HSE06 predicts that the (Zn_Al–O_N) defect complex in aluminum nitride has a magnetic moment (q = +1) of 1 μB and a magnetic moment (q = 0) of 0 μB.
HSE06 gives the (Fᵢ–Sn_Si) defect complex in α-quartz silica in P3₂21, trigonal (remark: Sn_Si–F_i can rearrange into a lower defect) a magnetic moment (q = 0) of 1 μB.
HSE06 predicts that S on Si's site next to interstitial Si in diamond cubic Si in Fd-3m (remark: S_Si–Si_i(0) has rearranged away from the named sites) has a magnetic moment (q = 0) of 0 μB.
HSE06 gives the (Oᵢ–B_Si) defect complex in 4H-silicon carbide in P6₃mc, hexagonal (remark: B_Si–O_i can rearrange into a lower defect) a magnetic moment (q = 0) of 1 μB and a magnetic moment (q = -1) of 0 μB.
HSE06 gives the (Nᵢ–Sn_Hf) defect complex in baddeleyite-type hafnium oxide (remark: Sn_Hf–N_i(+5) may not be converged) a magnetic moment (q = +5) of 0 μB.
HSE06 predicts that the (V_In–Sn_Ga) defect complex in IGZO in P2/m, monoclinic (alloy with ordered site occupancy) (remark: Sn_Ga–v_In(-1) can rearrange into a lower defect; Sn_Ga–v_In can rearrange into a lower defect) has a magnetic moment (q = -1) of 1 μB.
HSE06 gives F on O's site next to a vacancy of Sn in rutile SnO2 in P42/mnm (remark: F_O–v_Sn can rearrange into a lower defect) a magnetic moment (q = -2) of 1 μB and a magnetic moment (q = -3) of 0 μB.
HSE06 predicts that the Si_Hf defect in HZO in Pc, monoclinic (alloy with ordered site occupancy) (remark: some electrons of Si_Hf(-2) may be the host's own) has a magnetic moment (q = -2) of 0 μB.
HSE06 gives the (Hᵢ–Y_Ca) defect complex in fluorite calcium fluoride a magnetic moment (q = 0) of 0 μB.
HSE06 predicts that the (V_Se–Ta_W) defect complex in 2H-tungsten diselenide in P6₃/mmc, hexagonal has a magnetic moment (q = -1) of 0 μB.
HSE06 gives the (C_Si–B_Ge) defect complex in zinc-blende SiGe (alloy with ordered site occupancy) (remark: B_Ge–C_Si(-1) can rearrange into a lower defect) a magnetic moment (q = -1) of 0 μB.
HSE06 gives the (Ti_Mg–Al_Mg) defect complex in magnesium oxide a magnetic moment (q = +3) of 0 μB, a magnetic moment (q = +2) of 1 μB, a magnetic moment (q = +1) of 2 μB and a magnetic moment (q = 0) of 3 μB.
HSE06 predicts that the N_O defect in beta-gallium oxide in C2/m, monoclinic has a magnetic moment (q = +4) of 1 μB, a magnetic moment (q = +2) of 1 μB, a magnetic moment (q = +1) of 0 μB, a magnetic moment (q = 0) of 1 μB and a magnetic moment (q = -1) of 0 μB.
HSE06 gives the (Si_Ga–Fe_Ga) defect complex in gallium nitride a magnetic moment (q = +1) of 5 μB and a magnetic moment (q = 0) of 4 μB.
HSE06 gives the (V_As–S_As) defect complex in gallium arsenide (remark: S_As–v_As can rearrange into a lower defect) a magnetic moment (q = +2) of 0 μB.
HSE06 gives the (Zn_Al–Hf_Al) defect complex in alpha-alumina in R3̄c, rhombohedral a magnetic moment (q = +2) of 2 μB, a magnetic moment (q = +1) of 1 μB, a magnetic moment (q = 0) of 0 μB and a magnetic moment (q = -1) of 1 μB.